Computed values

Within G0W0@r²SCAN, KBa$_{2}$AsO (space group Pnma) is found to have a calculated G₀W₀ gap of 1.84 eV.

Within r²SCAN+rVV10, W2MoSe6 (space group P63/mcm) is found to have a ρ$_{calc}$ of 8.25 g cm⁻³, an E$_{compound}$ − E$_{competing}$ phases of 8 meV/atom and an E$_{coh}$ of 4.99 eV per atom.

Within r²SCAN+rVV10, Ca$_{3}$GeSe$_{2}$S$_{2}$ (space group R$\bar{3}$m) is found to have a ρ$_{calc}$ of 3.66 g cm⁻³, an E$_{compound}$ − E$_{competing}$ phases of 56 meV/atom and an E$_{coh}$ of 4.61 eV per atom.

Within an optimally tuned hybrid (PBE-based, with a spin-orbit correction), beta-PbO (space group Pbcm) is found to have a calculated band gap indirectness (E$_{dir}$ − E$_{g}$) from the optimally tuned hybrid of 0.39 eV.